First-principles data

1. Pt$_2$AsO$_6$ [P4$_2$/mnm, no. 136]: r²SCAN cell volume per atom 10.7 A^3/atom